Task: estimate the DFT (r2SCAN) result for an O atom (bonded to 2 Ga and 1 Zn; 3.88 Å from the defect) at interstitial H (charge -1; as H on metal; nearest metals Ga at 1.5 Å, Zn at 2.7 Å, Ga at 2.8 Å, Ga at 3.0 Å and In at 3.0 Å) in low-density a-InGaZnO4 model with ρ = 5.24 g·cm⁻³ (remark: not checked against measurements; a learned potential made the glass; usually not the lowest form at this charge; without the cell's charged background, about 0.2 eV higher per unit of positive charge; with the core hole its sign may differ).
Answer: initial-state O 1s core-level binding energy shift relative to the O average in the defect-free film -0.16 eV and O 1s binding energy shift in the initial-state approximation, relative to the same atom without the defect 0.11 eV